PBE run on TiMo2 (010) surface in Fmmm, No. 69, 11.4 Å film finished: work function = 4.49 eV